Crystal & Space group & Method & Calculated direct band gap [eV] & Calculated band gap including spin-orbit coupling [eV] & Calculated lowest direct energy gap with spin–orbit effects [eV] \\
\hline
Si19Te8 & R3c, no. 161 & HSE & 1.44 & 1.31 & 1.31 \\